Computed values

Compound; Space group; Theory; Remark; Formation energy referenced to the P3m1 phases of AlSCl and AlSeCl [meV per atom]
Al2SeSCl2; Pm, #6; SG4; doubtful: it includes the strain energy of another functional's geometry; 2.153